Calculated properties

When Cu2Pt [#12] is calculated with DFT (r2SCAN), the min. optical phonon freq. at Γ (imag. as negative) is 86.98 cm^-1.
When YPbSnI7 [#8] is calculated with PET-OMAD-S (machine-learned potential), the V/N is 39.9 Å^3/atom.